Computed values

* LaAlSi [I41md, tetragonal]: r²SCAN volumetric mass density 4.68 g/cc, decomposition energy (negative if stable) -56 meV atom⁻¹, cohesive energy (E_coh) 4.81 eV/atom, density of states at the Fermi level 0.11 per eV per atom